- [Ba(HO2)(H2O)8]⁺ cation in water, capped square antiprismatic, singlet, ligand bound by 1 O, protonated at O; ligand, in any protonation state: peroxide: B3LYP-D4/C-PCM with no outer waters O-H bond length of the most positive H 0.970 Å, zero-point energy 531.7 kJ/mol, coordination number of Ba 9
- Si(111), with one H on each top Si atom, band of the Si-H stretch of SiH bonded to three Si (the lower in wavenumber of 2 such; 2 modes per cell) at the reacting site after the step Si-H* + Hf(NEtMe)4 → Si-Hf(NEtMe)3* + HNEtMe, 1.2 nm² cell: r2SCAN+rVV10 (remark: not checked against measurements; this method's intensities are noisy on Si and Ge, and weak ones by twofold or more; the product may have lower forms) infrared intensity (per cell, field normal to the surface) 24 km/mol
- amorphous SiO2 with 4.1 OH per nm², reacted F2 (split into F (on Si) and FHO (with OH from the slab, with no bond to the surface)), coverage 0.69 per nm²: r2SCAN on r2SCAN+rVV10 geometries (remark: one small patch, and a learned potential made the glass; the surface is metastable, as it has a lower form; other products may be lower) shift of the vacuum level by the adsorbate (relative to the adsorbate-free surface) 0.56 eV
- B2 NiAl (Pm-3m), vanadium replacing Ni: PBEsol (remark: not checked against measurements) relaxation volume 5.9 Å³, local moment on the solute 1.6 μB, change in the total moment from the defect 2.3 μB, slope of the formation energy with tensile biaxial strain in the (001) plane -45 meV/%, slope of the formation energy with tensile strain under uniaxial stress along [100] -13 meV/%
- loss of one H atom from adsorbed CH3C(C)CC(CH2)CH2 to the Ru(10-15) surface, leaving CH3C(C)CC(CH)CH2* and H*: optB88-vdW//rev-vdW-DF2 (remark: not checked against measurements) reaction energy (each species adsorbed separately) -0.03 eV
- gas-phase reaction MoO2Br2 + Si(OOH)(OSiH3)3 → MoO2(OOSi(OSiH3)3)Br + HBr, second reactant: a molecular model of a hydroperoxide; surface modeled: silica: r2SCAN-D4//ωB97X-D3(BJ) (remark: not checked against measurements; the new group bends back onto the metal, which a surface may not allow) reaction enthalpy at 298 K -3.5 kJ/mol
- single SnTe sheet adopting the SnS crystal structure, under +4% uniaxial strain along the zigzag direction, armchair lattice constant fixed, relaxed from a polar initial structure: r2SCAN+rVV10 (remark: not checked against measurements; another form is lower than the polar one) shortest Sn-Te distance (Sn with 5 neighbors) 2.89 Å, longest Sn-Te distance (Sn with 5 neighbors) 3.48 Å
- a-InGaZnO4 (low density, 5.24 g/cc), Ga atom (bonded to 4 O at 1.82 to 1.88 Å) (the higher in coupling of 2 such), sample 3, generated by quenching, no defect introduced: LAK on r2SCAN geometries (remark: such values missed their lab check; a learned potential made the glass) quadrupole coupling C_Q of ⁷¹Ga 15.7 MHz
- hydroxylated MgO(111) at a bridging OH density of 13.1 nm⁻², reaction OH* + aniline → NHPh* + H2O (surface group's replacement), A = 0.91 nm² per surface cell: r2SCAN+rVV10 (remark: not checked against measurements; includes a rearrangement after desorption; the product isn't quite the equation's) desorption energy of the gaseous product -0.90 eV
- alpha-Al2O3 (R-3c), Ga on Al's site, net spin 1 μB at charge -1 and 0 μB at charge -2: r2SCAN (remark: one charge is never the lowest (negative U); such values missed their lab check) relaxation energy (charge -1, from the geometry of charge -2) 1.66 eV, Huang Rhys factor (charge -1, from the geometry of charge -2) 38, effective phonon energy (charge -1, along the -1/-2 configuration coordinate) 37 meV, effective phonon energy (charge -2, along the -1/-2 configuration coordinate) 38 meV, emission width at 0 K (hole capture at charge -2) 0.70 eV
- isolated neutral Al–Ir atom pair, head-on impact, CM-frame energies, lowest electronic state obtained: scalar-relativistic ωB97M-V (remark: not checked against measurements; lacks spin-orbit coupling, which matters here) distance of closest approach (at 1 eV) 1.705 Å, distance of closest approach (at 3 eV) 1.636 Å, distance of closest approach (at 10 eV) 1.481 Å, distance of closest approach (at 30 eV) 1.278 Å, distance of closest approach (at 100 eV) 1.025 Å
- amorphous 2:2:1 indium-gallium-zinc oxide, Zn atom (bonded to 4 O; 2.55 Å from the defect) at interstitial H (charge -1; as a hydroxyl; nearest metals Zn at 2.4 Å, Zn at 2.5 Å, In at 2.8 Å, In at 2.9 Å and In at 2.9 Å): HSE06 on r2SCAN geometries (remark: such values missed their lab check; a learned potential made the glass; metals trap two of the electrons, and in HSE06 such forms are almost never as stable as charge +1; includes a lasting rearrangement of the glass) quadrupole coupling C_Q of ⁶⁷Zn 34.4 MHz